Formula  Symmetry  Method  Remark  ΔH$_{f}$ [eV/atom]
AcLaTl$_{2}$Se$_{4}$  P2/m  SG4  -  -1.35
Hf$_{2}$SnS$_{4}$Te$_{2}$  Cm  DFT (r2SCAN)  doubtful: it includes the strain energy of another functional's geometry  -1.11
BiTiO3  R-3c  SCAN+rVV10  -  -2.24
CdScAsS  R3m  AM05  -  -0.73
Hf2VS3Se3  R3  hybrid DFT (HSE06)  doubtful: it includes the strain energy of another functional's geometry  -1.36
Rb$_{2}$NaCaF$_{6}$  Fm$\bar{3}$m  DFT-PBEsol  -  -2.76
Zr4InSiC2  P-6m2  hybrid DFT (HSE06)  doubtful: it includes the strain energy of another functional's geometry  -0.87
Ru$_{6}$GeSi$_{2}$  P$\bar{6}$2m  rVV10  -  -0.12
ScSbO$_{4}$  Cmmm  DFT (r2SCAN)  -  -2.56
BaCuAlSi2  I-4m2  DFT (LDA)  doubtful: it includes the strain energy of another functional's geometry  -0.34
SrZrPd$_{2}$  P4/mmm  AM05  -  -0.55
Ti3Mo2Cu  P4/mmm  DFT (LDA)  -  -0.13
Au$_{3}$NbS$_{3}$Te  R3m  revTPSS  doubtful: it includes the strain energy of another functional's geometry  -0.23
CsRbK$_{2}$Au$_{2}$Bi$_{2}$  Pm  mBEEF  -  -0.54
VTa$_{4}$MoC$_{6}$  P$\bar{3}$m1  hybrid DFT (HSE06)  -  -0.54
MgV$_{2}$I$_{6}$  C2/m  HSE06+D3(BJ)  -  -1.43